Crystal; Space group; System; Theory; Remark; A_iso(¹³⁹La) [MHz]; Axial component T of the ¹³⁹La A-tensor (A∥ = a_iso + 2T) [MHz]
hexagonal La2O3; P-3m1, no. 164; H-N pair (H_i–N_O), charge +1, spin 1/2, on the O site with 6 La at a mean 2.73 Å, about C1 symmetry, nucleus: La with 6 O at 2.30 to 2.78 Å and 1 N at 2.78 Å, 2.78 Å from the atom with the most spin; r2SCAN on HSE06 geometries; "this charge is never the stable one; the isotropic part lacks core polarization"; 18.2; 21.3
ordered Hf0.5Zr0.5O2; Pc, no. 7; La-Al pair (La_Hf–Al_Zr), polar orthorhombic phase, Hf and Zr in alternate (001) planes, charge -1, spin 1/2, about C1 symmetry, nucleus: La with 8 O at 2.32 to 2.77 Å, part of the defect, 2.49 Å from the atom with the most spin; PBEsol on HSE06 geometries; "this charge is never the stable one; the isotropic part lacks core polarization"; 30.8; 19.8